Relaxed structures from a DFT study of the reaction In-O-H* + SiH3(NiPr2) → In-O-SiH3* + HNiPr2 (next cycle's ligand exchange; following O-H* + InMe3 → O-InMe2* + CH4 and then O-InMe2* + H2O → O-InMe(OH)* + CH4 and then O-InMe(OH)* + H2O → O-In(OH)2* + CH4; the grafted In is bonded to one O and one OH of the surface) on α-cristobalite SiO2(101) with 4.9 single silanols per nm²

They can include metastable forms, forms that only their symmetry keeps from distorting, and reference structures, such as a clean host or a free molecule. Many lattices were held, and may come from another functional. Learned potentials proposed many of the starting structures, and made any amorphous part.

A slab (6 C, 34 H, 1 In, 1 N, 66 O and 33 Si atoms), relaxed in r2SCAN+rVV10 with the first 40 atoms held:
141
Lattice="12.8567 0 0 -2.0524 12.6918 0 0 0 27.5" pbc="T T F"
H 7.08 2.814 6
H 3.353 5.987 6
H -0.375 9.16 6
H 8.755 12.333 6
H 1.73 0.184 6.474
H 10.859 3.357 6.474
H 7.132 6.53 6.474
H 3.405 9.703 6.474
O 5.86 1.102 7.332
O 2.133 4.275 7.332
O 11.262 7.448 7.332
O 7.535 10.621 7.332
Si 6.589 2.542 7.355
Si 2.862 5.715 7.355
Si -0.866 8.888 7.355
Si 8.264 12.061 7.355
Si 2.254 0.294 7.843
O 9.266 0.518 7.774
Si 11.383 3.467 7.843
O 5.539 3.691 7.774
Si 7.656 6.64 7.843
O 1.812 6.864 7.774
Si 3.929 9.813 7.843
O 10.942 10.037 7.774
O 0 2.816 7.898
O 9.129 5.989 7.898
O 5.402 9.162 7.898
O 1.675 12.335 7.898
Si 5.232 0.017 8.345
O 2.383 1.84 8.29
Si 1.505 3.19 8.345
O 11.512 5.013 8.29
Si 10.634 6.363 8.345
O 7.785 8.186 8.29
Si 6.907 9.536 8.345
O 4.058 11.358 8.29
O 7.806 2.577 8.414
O 4.078 5.75 8.414
O 0.351 8.923 8.414
O 9.48 12.096 8.414
Si 9.112 1.724 8.845
O 10.409 2.681 8.867
Si 5.377 4.894 8.861
O 6.681 5.849 8.866
Si 1.645 8.064 8.85
O 2.956 9.014 8.869
Si 10.779 11.238 8.85
O -0.772 12.192 8.867
O 5.257 0.648 9.835
O 1.548 3.85 9.812
O 10.666 7.02 9.818
O 6.902 10.084 9.871
O 8.963 1.141 10.347
O 1.397 7.476 10.332
O 10.549 10.667 10.34
O 5.202 4.342 10.374
O 0.151 2.132 11.207
O 9.178 5.372 11.197
O 1.837 11.609 11.247
Si 4.6 0.364 11.283
Si 0.904 3.566 11.256
Si 9.997 6.769 11.258
Si 6.317 9.884 11.361
O 5.469 8.516 11.495
O -0.147 4.739 11.609
O 8.998 7.981 11.624
O 3.57 1.543 11.665
O 5.348 11.15 11.674
Si -1.737 10.849 11.846
Si 9.495 1.405 11.855
Si 5.677 4.506 11.917
Si 1.919 7.639 11.853
O 3.374 6.957 11.991
O -0.28 10.175 11.956
O 10.945 0.77 12.137
O 7.167 3.916 12.135
O 9.594 2.975 12.198
O -1.584 12.41 12.235
Si 8.712 4.321 12.343
O 2.088 9.188 12.273
O 5.791 0.413 12.401
Si 12.511 1.103 12.363
O 2.074 3.59 12.366
O 5.743 6.049 12.399
O 11.153 6.728 12.387
Si 1.237 10.572 12.363
Si 4.847 7.4 12.502
O 7.501 9.939 12.462
Si -0.386 5.867 12.747
Si 5.127 12.356 12.707
O 8.423 0.666 12.824
Si 3.358 2.697 12.792
O 0.878 6.87 12.832
Si 8.844 9.086 12.805
O 10.092 10.109 12.846
O 4.669 3.65 12.851
O -0.094 1.792 13.819
O 8.949 4.989 13.81
O 1.339 11.23 13.808
O 4.832 8.011 13.997
H 0.821 1.747 14.147
H 9.871 5.02 14.111
O 2.95 2.086 14.226
O -0.731 5.141 14.167
O 4.851 11.751 14.229
H -0.389 4.246 14.291
H 8.557 7.434 14.282
O 8.72 8.384 14.255
H 2.508 6.185 14.643
H 5.421 11.057 14.591
H 3.553 1.534 14.795
H 4.673 7.467 14.846
H 2.418 4.432 14.883
H 6.77 6.318 14.906
H 4.735 5.113 15.021
In 2.799 11.434 15.16
H 3.92 9.268 15.302
C 2.658 5.381 15.366
O 4.424 0.592 15.825
H 6.718 4.898 15.948
C 4.09 5.334 15.879
C 6.871 5.978 15.94
H 6.518 8.601 15.896
O 3.713 9.888 16.02
H 1.935 5.514 16.178
H 7.9 6.161 16.258
H 5.098 1.005 16.373
H 4.032 3.254 16.389
N 4.503 6.69 16.376
H 2.119 7.858 16.843
C 4.25 4.2 16.891
C 5.928 6.756 16.853
C 6.411 8.203 16.908
H 5.259 4.145 17.306
H 7.395 8.238 17.382
Si 3.32 7.354 17.533
H 5.737 8.854 17.464
H 3.548 4.303 17.721
H 5.991 6.324 17.866
H 3.944 8.388 18.373
H 2.879 6.27 18.453

A slab (6 C, 34 H, 1 In, 1 N, 66 O and 33 Si atoms), relaxed in r2SCAN+rVV10 with the first 40 atoms held:
141
Lattice="12.8567 0 0 -2.0524 12.6918 0 0 0 27.5" pbc="T T F"
H 7.08 2.814 6
H 3.353 5.987 6
H -0.375 9.16 6
H 8.755 12.333 6
H 1.73 0.184 6.474
H 10.859 3.357 6.474
H 7.132 6.53 6.474
H 3.405 9.703 6.474
O 5.86 1.102 7.332
O 2.133 4.275 7.332
O 11.262 7.448 7.332
O 7.535 10.621 7.332
Si 6.589 2.542 7.355
Si 2.862 5.715 7.355
Si -0.866 8.888 7.355
Si 8.264 12.061 7.355
Si 2.254 0.294 7.843
O 9.266 0.518 7.774
Si 11.383 3.467 7.843
O 5.539 3.691 7.774
Si 7.656 6.64 7.843
O 1.812 6.864 7.774
Si 3.929 9.813 7.843
O 10.942 10.037 7.774
O 0 2.816 7.898
O 9.129 5.989 7.898
O 5.402 9.162 7.898
O 1.675 12.335 7.898
Si 5.232 0.017 8.345
O 2.383 1.84 8.29
Si 1.505 3.19 8.345
O 11.512 5.013 8.29
Si 10.634 6.363 8.345
O 7.785 8.186 8.29
Si 6.907 9.536 8.345
O 4.058 11.358 8.29
O 7.806 2.577 8.414
O 4.078 5.75 8.414
O 0.351 8.923 8.414
O 9.48 12.096 8.414
Si 1.644 8.066 8.846
Si 9.109 1.72 8.856
O 10.408 2.678 8.867
Si 5.377 4.892 8.852
O 6.68 5.849 8.866
O 2.956 9.01 8.867
Si 10.781 11.238 8.852
O -0.774 12.195 8.866
O 5.225 0.637 9.838
O 1.548 3.847 9.813
O 10.681 7 9.823
O 6.935 10.163 9.84
O 1.379 7.477 10.324
O 10.578 10.659 10.344
O 8.946 1.157 10.368
O 5.193 4.314 10.351
O 0.15 2.119 11.205
O 9.217 5.317 11.208
O 5.468 8.511 11.237
Si 4.602 0.391 11.312
Si 0.894 3.557 11.251
Si 10.01 6.732 11.256
Si 6.305 9.898 11.3
O 1.806 11.651 11.334
O -0.171 4.728 11.585
O 8.99 7.931 11.595
O 3.604 1.606 11.684
O 5.309 11.106 11.702
Si 1.909 7.654 11.837
Si 9.454 1.365 11.895
Si 5.671 4.522 11.883
O 3.381 6.984 11.946
Si -1.739 10.835 11.864
O -0.279 10.185 12.033
O 10.93 0.77 12.143
O 7.148 3.916 12.128
O 9.539 2.93 12.291
O 5.789 6.092 12.266
Si 4.891 7.433 12.297
O 2.086 9.192 12.271
O -1.615 12.398 12.261
O 5.823 0.445 12.38
Si 12.494 1.099 12.365
O 2.047 3.612 12.377
Si 8.691 4.3 12.358
O 11.158 6.72 12.397
O 7.459 9.865 12.434
Si 1.246 10.586 12.448
Si -0.377 5.85 12.733
Si 3.357 2.752 12.813
O 0.896 6.848 12.818
Si 8.818 9.041 12.767
O 10.056 10.075 12.821
Si 5.078 12.298 12.77
O 8.421 0.57 12.859
O 4.632 3.765 12.857
O -0.101 1.81 13.815
O 8.895 5.023 13.817
O 5.029 8.026 13.801
O 1.386 11.166 13.911
H 0.818 1.764 14.134
H 9.809 5.022 14.139
H -0.418 4.184 14.217
O -0.689 5.111 14.157
H 3.04 5.861 14.214
H 8.666 7.331 14.168
O 8.678 8.296 14.204
H 4.398 8.681 14.221
O 2.999 2.157 14.262
O 4.757 11.629 14.252
H 5.196 10.793 14.458
H 3.73 1.597 14.727
H 2.28 4.548 15.095
C 2.657 5.569 15.194
O 4.87 0.835 15.332
H 4.753 7.095 15.283
H 1.818 6.217 15.449
O 3.682 9.438 15.459
In 2.639 11.443 15.473
H 6.802 5.696 15.58
H 6.799 8.312 15.751
H 4.507 4.848 15.916
H 5.097 1.214 16.186
C 3.751 5.567 16.243
N 4.464 6.912 16.268
C 6.651 5.736 16.664
Si 3.398 8.419 16.654
H 2.014 7.921 16.758
C 6.506 8.224 16.799
H 6.261 4.774 16.998
H 7.633 5.869 17.123
C 5.771 6.916 17.054
H 5.918 9.101 17.077
H 2.228 11.166 17.141
H 7.418 8.238 17.4
H 2.775 4.204 17.561
C 3.25 5.185 17.622
H 2.5 5.895 17.984
H 3.859 8.798 18.008
H 5.488 6.848 18.109
H 4.055 5.12 18.358

A slab (6 C, 34 H, 1 In, 1 N, 66 O and 33 Si atoms), relaxed in r2SCAN+rVV10 with the first 40 atoms held:
141
Lattice="12.8567 0 0 -2.0524 12.6918 0 0 0 27.5" pbc="T T F"
H 7.08 2.814 6
H 3.353 5.987 6
H -0.375 9.16 6
H 8.755 12.333 6
H 1.73 0.184 6.474
H 10.859 3.357 6.474
H 7.132 6.53 6.474
H 3.405 9.703 6.474
O 5.86 1.102 7.332
O 2.133 4.275 7.332
O 11.262 7.448 7.332
O 7.535 10.621 7.332
Si 6.589 2.542 7.355
Si 2.862 5.715 7.355
Si -0.866 8.888 7.355
Si 8.264 12.061 7.355
Si 2.254 0.294 7.843
O 9.266 0.518 7.774
Si 11.383 3.467 7.843
O 5.539 3.691 7.774
Si 7.656 6.64 7.843
O 1.812 6.864 7.774
Si 3.929 9.813 7.843
O 10.942 10.037 7.774
O 0 2.816 7.898
O 9.129 5.989 7.898
O 5.402 9.162 7.898
O 1.675 12.335 7.898
Si 5.232 0.017 8.345
O 2.383 1.84 8.29
Si 1.505 3.19 8.345
O 11.512 5.013 8.29
Si 10.634 6.363 8.345
O 7.785 8.186 8.29
Si 6.907 9.536 8.345
O 4.058 11.358 8.29
O 7.806 2.577 8.414
O 4.078 5.75 8.414
O 0.351 8.923 8.414
O 9.48 12.096 8.414
Si 1.649 8.065 8.848
Si 9.11 1.722 8.852
O 10.409 2.679 8.863
Si 5.377 4.893 8.856
O 6.68 5.848 8.865
O 2.955 9.016 8.868
Si 10.775 11.238 8.852
O -0.774 12.188 8.867
O 5.239 0.654 9.835
O 1.555 3.833 9.818
O 10.676 7.01 9.821
O 6.925 10.131 9.844
O 1.435 7.465 10.333
O 10.524 10.669 10.342
O 8.95 1.159 10.356
O 5.181 4.341 10.365
O 0.133 2.119 11.213
O 9.157 5.355 11.179
Si 9.976 6.751 11.243
O 1.747 11.661 11.225
Si 4.581 0.389 11.288
Si 0.887 3.553 11.252
Si 6.272 9.945 11.305
O 5.432 8.554 11.351
O -0.168 4.742 11.559
O 8.973 7.965 11.582
O 5.322 11.208 11.603
O 3.579 1.597 11.68
Si 9.428 1.403 11.885
Si 5.648 4.545 11.904
Si 1.893 7.673 11.869
Si 11.055 10.839 11.862
O -0.34 10.181 11.989
O 7.126 3.939 12.139
O 3.358 7.038 12.121
O 10.896 0.793 12.16
O 9.54 2.978 12.243
Si 8.671 4.331 12.343
O 5.753 6.112 12.306
O 2.031 9.23 12.253
Si 1.18 10.617 12.346
O -1.665 12.395 12.276
O 5.743 0.381 12.423
Si 12.46 1.11 12.377
O 2.03 3.6 12.39
O 11.114 6.705 12.395
Si 4.88 7.467 12.419
O 7.439 9.921 12.428
Si -0.408 5.848 12.713
O 8.359 0.666 12.835
Si 3.343 2.741 12.813
O 0.831 6.884 12.811
Si 8.764 9.057 12.762
Si 5.087 12.293 12.792
O 4.618 3.745 12.859
O 10.032 10.058 12.85
O -0.126 1.823 13.822
O 8.901 5.057 13.794
O 1.308 11.249 13.8
O 4.963 8.101 13.934
H 0.791 1.786 14.142
H 9.807 5.004 14.131
O -0.709 5.085 14.126
H -0.406 4.168 14.194
H 8.64 7.339 14.184
O 8.499 8.296 14.177
H 5.84 8.413 14.201
O 4.875 11.601 14.216
O 2.954 2.135 14.255
H 3.544 1.58 14.829
H 2.462 6.871 14.898
In 2.965 11.607 14.882
H 0.576 8.652 14.974
H 3.794 9.126 15.214
H 11.05 8.219 15.417
H -0.666 10.587 15.478
O 3.277 9.691 15.823
O 4.43 0.568 15.895
H -0.857 6.791 15.856
C 0.208 8.695 16.008
C -1.049 7.837 16.107
H 5.167 1.044 16.293
Si 2.072 6.664 16.306
H 2.509 9.112 16.257
C -0.133 10.15 16.324
H 1.185 5.486 16.424
H 0.753 10.766 16.503
N 1.357 8.194 16.838
H 3.278 6.45 17.137
H 11.384 7.885 17.116
H -0.778 10.234 17.203
C 1.193 8.374 18.315
H 0.384 9.097 18.444
H 2.68 9.951 18.478
H -0.089 6.631 18.6
H 3.321 8.325 18.746
C 2.458 8.975 18.916
C 0.791 7.097 19.049
H 1.604 6.363 19.053
H 2.339 9.103 19.994
H 0.559 7.328 20.092

A slab (6 C, 34 H, 1 In, 1 N, 66 O and 33 Si atoms), relaxed in r2SCAN+rVV10 with the first 40 atoms held:
141
Lattice="12.8567 0 0 -2.0524 12.6918 0 0 0 27.5" pbc="T T F"
H 7.08 2.814 6
H 3.353 5.987 6
H -0.375 9.16 6
H 8.755 12.333 6
H 1.73 0.184 6.474
H 10.859 3.357 6.474
H 7.132 6.53 6.474
H 3.405 9.703 6.474
O 5.86 1.102 7.332
O 2.133 4.275 7.332
O 11.262 7.448 7.332
O 7.535 10.621 7.332
Si 6.589 2.542 7.355
Si 2.862 5.715 7.355
Si -0.866 8.888 7.355
Si 8.264 12.061 7.355
Si 2.254 0.294 7.843
O 9.266 0.518 7.774
Si 11.383 3.467 7.843
O 5.539 3.691 7.774
Si 7.656 6.64 7.843
O 1.812 6.864 7.774
Si 3.929 9.813 7.843
O 10.942 10.037 7.774
O 0 2.816 7.898
O 9.129 5.989 7.898
O 5.402 9.162 7.898
O 1.675 12.335 7.898
Si 5.232 0.017 8.345
O 2.383 1.84 8.29
Si 1.505 3.19 8.345
O 11.512 5.013 8.29
Si 10.634 6.363 8.345
O 7.785 8.186 8.29
Si 6.907 9.536 8.345
O 4.058 11.358 8.29
O 7.806 2.577 8.414
O 4.078 5.75 8.414
O 0.351 8.923 8.414
O 9.48 12.096 8.414
Si 1.648 8.065 8.847
Si 9.11 1.722 8.851
O 10.409 2.679 8.864
Si 5.377 4.893 8.857
O 6.681 5.848 8.865
O 2.956 9.016 8.868
Si 10.775 11.238 8.852
O -0.773 12.187 8.867
O 5.24 0.646 9.838
O 1.551 3.835 9.818
O 10.676 7.008 9.822
O 6.93 10.125 9.848
O 1.426 7.467 10.329
O 10.521 10.67 10.341
O 8.946 1.158 10.355
O 5.183 4.343 10.366
O 0.142 2.101 11.2
O 9.17 5.343 11.182
Si 9.985 6.742 11.248
O 1.762 11.642 11.235
Si 4.587 0.374 11.292
Si 0.888 3.539 11.251
Si 6.28 9.932 11.309
O 5.443 8.54 11.355
O -0.18 4.711 11.574
O 8.979 7.951 11.595
O 5.328 11.192 11.61
O 3.581 1.578 11.686
Si 9.431 1.393 11.884
Si 5.652 4.537 11.907
Si 1.895 7.657 11.862
Si 11.058 10.835 11.86
O -0.338 10.171 11.976
O 10.9 0.781 12.147
O 7.132 3.933 12.136
O 3.361 7.019 12.09
O 9.543 2.965 12.249
Si 8.677 4.321 12.345
O 5.754 6.101 12.322
O 2.026 9.21 12.271
O -1.657 12.389 12.279
O 5.75 0.369 12.427
Si 12.464 1.101 12.368
O 2.034 3.585 12.386
O 11.127 6.698 12.396
Si 4.875 7.454 12.414
O 7.441 9.902 12.438
Si 1.178 10.6 12.351
Si -0.403 5.831 12.719
O 8.367 0.65 12.837
Si 3.346 2.729 12.814
O 0.851 6.847 12.801
Si 8.775 9.048 12.772
O 10.034 10.059 12.848
Si 5.094 12.28 12.796
O 4.625 3.728 12.857
O -0.132 1.824 13.81
O 8.904 5.045 13.797
O 1.292 11.236 13.807
O 4.914 8.092 13.931
H 0.782 1.778 14.138
H 9.811 4.995 14.134
O -0.704 5.087 14.143
H -0.419 4.164 14.21
H 8.65 7.336 14.196
O 8.537 8.296 14.195
H 5.766 8.457 14.205
O 4.876 11.589 14.22
O 2.957 2.126 14.257
H 0.239 8.606 14.725
H 3.55 1.574 14.83
In 2.96 11.603 14.874
H 2.076 6.788 15.102
H 3.695 9.072 15.175
H 11.445 8.689 15.335
H -0.505 7.186 15.496
C -0.419 8.276 15.533
O 3.221 9.671 15.787
O 4.454 0.573 15.888
H 0.461 10.705 15.963
H 5.208 1.059 16.239
H 2.488 9.137 16.321
Si 1.889 6.679 16.56
H 0.88 5.643 16.883
C 0.08 8.782 16.877
C 0.025 10.307 16.884
H -1.017 10.634 16.901
H 3.179 6.318 17.187
N 1.465 8.286 17.193
H -0.587 8.396 17.664
H 0.525 10.759 17.744
H 3.537 9.718 18.355
H 3.889 7.998 18.555
C 1.771 8.485 18.652
C 3.239 8.812 18.885
H 1.189 9.36 18.954
H 0.276 7.042 19.316
H 1.94 6.429 19.357
C 1.316 7.313 19.518
H 3.413 8.965 19.953
H 1.393 7.579 20.575

A slab (6 C, 34 H, 1 In, 1 N, 66 O and 33 Si atoms), relaxed in r2SCAN+rVV10 with the first 40 atoms held:
141
Lattice="12.8567 0 0 -2.0524 12.6918 0 0 0 27.5" pbc="T T F"
H 7.08 2.814 6
H 3.353 5.987 6
H -0.375 9.16 6
H 8.755 12.333 6
H 1.73 0.184 6.474
H 10.859 3.357 6.474
H 7.132 6.53 6.474
H 3.405 9.703 6.474
O 5.86 1.102 7.332
O 2.133 4.275 7.332
O 11.262 7.448 7.332
O 7.535 10.621 7.332
Si 6.589 2.542 7.355
Si 2.862 5.715 7.355
Si -0.866 8.888 7.355
Si 8.264 12.061 7.355
Si 2.254 0.294 7.843
O 9.266 0.518 7.774
Si 11.383 3.467 7.843
O 5.539 3.691 7.774
Si 7.656 6.64 7.843
O 1.812 6.864 7.774
Si 3.929 9.813 7.843
O 10.942 10.037 7.774
O 0 2.816 7.898
O 9.129 5.989 7.898
O 5.402 9.162 7.898
O 1.675 12.335 7.898
Si 5.232 0.017 8.345
O 2.383 1.84 8.29
Si 1.505 3.19 8.345
O 11.512 5.013 8.29
Si 10.634 6.363 8.345
O 7.785 8.186 8.29
Si 6.907 9.536 8.345
O 4.058 11.358 8.29
O 7.806 2.577 8.414
O 4.078 5.75 8.414
O 0.351 8.923 8.414
O 9.48 12.096 8.414
Si 1.649 8.064 8.848
Si 9.109 1.722 8.852
O 10.409 2.679 8.864
Si 5.377 4.894 8.855
O 6.68 5.849 8.865
O 2.955 9.016 8.868
Si 10.776 11.238 8.852
O -0.774 12.188 8.867
O 5.237 0.65 9.836
O 1.557 3.829 9.821
O 10.676 7.01 9.821
O 6.923 10.133 9.844
O 1.435 7.459 10.331
O 10.527 10.671 10.344
O 8.945 1.161 10.356
O 5.182 4.341 10.362
O 0.128 2.116 11.209
O 9.161 5.351 11.178
Si 9.976 6.748 11.243
O 1.742 11.665 11.237
Si 4.578 0.391 11.289
Si 0.886 3.548 11.253
O 5.424 8.558 11.347
Si 6.266 9.947 11.304
O -0.168 4.739 11.558
O 8.972 7.962 11.581
O 5.317 11.21 11.605
O 3.578 1.604 11.675
Si 9.422 1.4 11.887
Si 5.651 4.549 11.9
Si 1.893 7.667 11.866
Si 11.053 10.839 11.866
O -0.341 10.182 12.001
O 7.126 3.94 12.137
O 3.358 7.033 12.122
O 10.891 0.788 12.156
O 9.538 2.974 12.248
O 2.031 9.225 12.245
Si 8.671 4.329 12.345
O 5.759 6.118 12.297
O -1.669 12.395 12.283
O 5.739 0.391 12.425
Si 12.453 1.108 12.372
O 2.021 3.589 12.4
O 11.115 6.706 12.393
Si 4.879 7.468 12.415
O 7.433 9.917 12.427
Si 1.182 10.612 12.354
Si -0.409 5.846 12.711
O 8.355 0.661 12.838
Si 3.348 2.746 12.811
O 0.832 6.88 12.812
Si 8.759 9.054 12.76
O 10.027 10.057 12.849
Si 5.078 12.295 12.795
O 4.615 3.758 12.853
O -0.14 1.828 13.817
O 8.901 5.061 13.792
O 1.32 11.226 13.814
O 4.965 8.1 13.931
H 0.779 1.795 14.134
H 9.803 4.999 14.137
O -0.71 5.082 14.124
H -0.418 4.161 14.184
H 8.634 7.334 14.178
O 8.496 8.291 14.174
H 5.845 8.401 14.199
O 4.856 11.599 14.215
O 2.983 2.132 14.258
H 3.597 1.597 14.821
H 2.485 6.863 14.897
In 2.969 11.603 14.918
H 0.587 8.614 14.999
H 3.81 9.11 15.213
H 11.056 8.21 15.446
H -0.617 10.567 15.512
O 3.296 9.667 15.834
H -0.866 6.769 15.872
O 4.468 0.562 15.952
C 0.223 8.655 16.034
C -1.045 7.815 16.132
Si 2.089 6.625 16.298
H 2.545 9.086 16.266
H 1.202 5.443 16.385
C -0.099 10.113 16.358
H 0.806 10.702 16.543
H 3.789 0.382 16.609
N 1.368 8.14 16.859
H 3.29 6.395 17.133
H 11.391 7.86 17.142
H -0.743 10.203 17.237
C 1.195 8.29 18.339
H 0.386 9.012 18.479
H 2.696 9.851 18.537
H -0.098 6.549 18.584
H 3.316 8.217 18.794
H 1.593 6.261 19.029
C 0.784 6.999 19.043
C 2.458 8.873 18.962
H 2.329 8.99 20.041
H 0.554 7.206 20.092

A slab (6 C, 34 H, 1 In, 1 N, 66 O and 33 Si atoms), relaxed in r2SCAN+rVV10 with the first 40 atoms held:
141
Lattice="12.8567 0 0 -2.0524 12.6918 0 0 0 27.5" pbc="T T F"
H 7.08 2.814 6
H 3.353 5.987 6
H -0.375 9.16 6
H 8.755 12.333 6
H 1.73 0.184 6.474
H 10.859 3.357 6.474
H 7.132 6.53 6.474
H 3.405 9.703 6.474
O 5.86 1.102 7.332
O 2.133 4.275 7.332
O 11.262 7.448 7.332
O 7.535 10.621 7.332
Si 6.589 2.542 7.355
Si 2.862 5.715 7.355
Si -0.866 8.888 7.355
Si 8.264 12.061 7.355
Si 2.254 0.294 7.843
O 9.266 0.518 7.774
Si 11.383 3.467 7.843
O 5.539 3.691 7.774
Si 7.656 6.64 7.843
O 1.812 6.864 7.774
Si 3.929 9.813 7.843
O 10.942 10.037 7.774
O 0 2.816 7.898
O 9.129 5.989 7.898
O 5.402 9.162 7.898
O 1.675 12.335 7.898
Si 5.232 0.017 8.345
O 2.383 1.84 8.29
Si 1.505 3.19 8.345
O 11.512 5.013 8.29
Si 10.634 6.363 8.345
O 7.785 8.186 8.29
Si 6.907 9.536 8.345
O 4.058 11.358 8.29
O 7.806 2.577 8.414
O 4.078 5.75 8.414
O 0.351 8.923 8.414
O 9.48 12.096 8.414
Si 9.112 1.724 8.841
Si 1.645 8.063 8.847
Si 10.777 11.237 8.845
O 10.408 2.684 8.864
Si 5.376 4.892 8.859
O 6.681 5.846 8.864
O 2.955 9.012 8.867
O -0.776 12.191 8.867
O 5.266 0.662 9.828
O 1.555 3.844 9.816
O 10.68 7.007 9.822
O 6.9 10.12 9.859
O 8.983 1.126 10.335
O 1.388 7.464 10.322
O 10.529 10.652 10.326
O 5.19 4.32 10.36
O 0.138 2.145 11.21
O 9.198 5.366 11.225
O 1.822 11.616 11.184
Si 4.615 0.358 11.276
Si 0.916 3.568 11.263
Si 10.018 6.76 11.264
O 5.503 8.498 11.41
Si 6.31 9.896 11.35
O -0.123 4.751 11.619
O 9.024 7.981 11.607
O 3.587 1.541 11.671
O 5.335 11.128 11.731
Si 9.486 1.387 11.846
Si 1.939 7.647 11.831
Si -1.729 10.837 11.817
Si 5.678 4.498 11.898
O 3.397 6.972 11.949
O -0.279 10.156 11.904
O 7.165 3.885 12.098
O 10.945 0.765 12.169
O 9.593 2.959 12.192
O 2.104 9.201 12.225
O -1.576 12.403 12.188
Si 12.519 1.091 12.345
Si 8.699 4.299 12.341
O 5.78 6.051 12.325
Si 1.236 10.579 12.307
O 5.785 0.369 12.405
O 2.072 3.566 12.386
O 11.173 6.73 12.395
Si 4.881 7.397 12.439
O 7.515 9.927 12.44
O 8.423 0.649 12.809
Si 3.374 2.687 12.804
O 4.669 3.663 12.849
Si -0.354 5.886 12.751
O 0.914 6.884 12.834
Si 8.861 9.091 12.775
O 10.107 10.117 12.848
Si 5.118 12.313 12.816
O 1.331 11.236 13.75
O -0.055 1.731 13.824
O 8.884 4.932 13.834
O 4.949 7.9 13.962
H 0.883 1.735 14.093
H 9.799 5.08 14.115
O 2.97 2.07 14.241
O -0.692 5.177 14.184
O 8.782 8.39 14.239
H 8.302 7.555 14.285
O 4.952 11.801 14.334
H -0.249 4.339 14.358
H 4.31 8.491 14.43
H 8.309 12.577 14.656
H 3.551 1.463 14.775
H 10.276 2.275 14.906
In 2.973 11.404 14.924
H 8.608 1.709 14.979
H 6.26 9.65 14.974
H 6.3 11.915 15.394
C 9.567 1.691 15.498
O 3.336 9.485 15.529
C 10.129 0.289 15.648
H 2.5 9.009 15.597
O 4.488 0.468 15.817
H 8.401 10.512 15.75
H 12.071 1.019 16.037
C 6.502 9.584 16.033
H 5.255 0.991 16.07
H 6.892 8.582 16.217
N 7.004 12.017 16.184
C 7.548 10.598 16.43
C 11.386 0.304 16.496
H 9.467 2.193 16.468
H 9.844 12.033 16.525
H 5.576 9.691 16.604
H 7.223 1.077 16.987
H 11.182 0.638 17.517
Si 5.976 12.67 17.541
H 8.542 9.437 17.909
C 8.008 10.389 17.865
H 5.109 11.563 17.979
H 8.681 11.164 18.23
H 7.156 10.306 18.546
H 8.906 0.457 18.623

A slab (17 H, 1 In, 66 O and 32 Si atoms), relaxed in r2SCAN+rVV10 with the first 40 atoms held:
116
Lattice="12.8567 0 0 -2.0524 12.6918 0 0 0 27.5" pbc="T T F"
H 7.08 2.814 6
H 3.353 5.987 6
H -0.375 9.16 6
H 8.755 12.333 6
H 1.73 0.184 6.474
H 10.859 3.357 6.474
H 7.132 6.53 6.474
H 3.405 9.703 6.474
O 5.86 1.102 7.332
O 2.133 4.275 7.332
O 11.262 7.448 7.332
O 7.535 10.621 7.332
Si 6.589 2.542 7.355
Si 2.862 5.715 7.355
Si -0.866 8.888 7.355
Si 8.264 12.061 7.355
Si 2.254 0.294 7.843
O 9.266 0.518 7.774
Si 11.383 3.467 7.843
O 5.539 3.691 7.774
Si 7.656 6.64 7.843
O 1.812 6.864 7.774
Si 3.929 9.813 7.843
O 10.942 10.037 7.774
O 0 2.816 7.898
O 9.129 5.989 7.898
O 5.402 9.162 7.898
O 1.675 12.335 7.898
Si 5.232 0.017 8.345
O 2.383 1.84 8.29
Si 1.505 3.19 8.345
O 11.512 5.013 8.29
Si 10.634 6.363 8.345
O 7.785 8.186 8.29
Si 6.907 9.536 8.345
O 4.058 11.358 8.29
O 7.806 2.577 8.414
O 4.078 5.75 8.414
O 0.351 8.923 8.414
O 9.48 12.096 8.414
Si 9.111 1.722 8.848
O 10.409 2.68 8.867
Si 5.378 4.892 8.855
O 6.68 5.85 8.866
Si 1.649 8.064 8.853
O 2.954 9.02 8.867
Si 10.777 11.236 8.852
O -0.774 12.19 8.867
O 5.228 0.643 9.84
O 1.53 3.844 9.815
O 10.665 7.016 9.818
O 6.932 10.166 9.832
O 1.45 7.477 10.344
O 10.54 10.656 10.339
O 8.952 1.146 10.352
O 5.197 4.316 10.355
O 0.133 2.144 11.239
O 9.195 5.353 11.209
Si 4.558 0.406 11.292
Si 0.88 3.583 11.264
Si 9.989 6.764 11.254
O 5.465 8.522 11.27
Si 6.277 9.92 11.278
O 1.743 11.675 11.283
O -0.17 4.767 11.598
O 8.967 7.967 11.594
O 5.277 11.149 11.617
O 3.574 1.623 11.672
Si 9.46 1.388 11.872
Si 5.677 4.525 11.89
Si 1.929 7.683 11.878
Si 11.071 10.834 11.86
O -0.327 10.173 12.007
O 7.156 3.918 12.131
O 3.402 7.059 12.109
O 10.917 0.769 12.155
O 9.555 2.953 12.242
O -1.638 12.395 12.244
O 5.797 6.095 12.262
O 2.06 9.242 12.263
O 5.756 0.421 12.403
Si 12.483 1.104 12.384
O 2.046 3.642 12.375
Si 8.698 4.317 12.359
O 11.144 6.766 12.387
Si 4.936 7.455 12.381
O 7.428 9.946 12.415
Si 1.187 10.609 12.395
Si -0.392 5.898 12.739
Si 5.071 12.326 12.692
O 8.388 0.614 12.818
Si 3.344 2.771 12.809
O 0.882 6.889 12.828
Si 8.755 9.076 12.757
O 10.025 10.071 12.837
O 4.644 3.744 12.852
O -0.114 1.773 13.844
O 8.933 5.007 13.819
O 5.112 8.122 13.862
O 1.305 11.228 13.854
H 9.845 4.966 14.146
H 0.806 1.756 14.16
O 2.944 2.161 14.24
O -0.754 5.187 14.162
H 6.003 8.074 14.236
O 8.414 8.346 14.172
O 4.779 11.65 14.185
H 8.765 7.457 14.308
H -0.335 4.34 14.354
H 5.312 10.902 14.49
H 3.567 1.633 14.812
In 2.751 11.461 15.218
O 4.478 0.676 15.762
H 3.499 9.16 15.842
O 3.565 10.006 16.3
H 5.103 1.061 16.382
